First-principles data

Within r²SCAN, the In_{Al} defect in CoCuAl (F4̄3m, cubic) (1 in 8) (remark: doubtful: the cells may differ in a second way, such as a distortion that only some of them made, so their differences needn't come from the stated change) is found to have a lattice parameter along the a axis of 5.626 Å, an average distance from the dopant site to its 4 nearest neighbors of 2.576 Å and a ΔV_atom/V_atom of 4.708 %.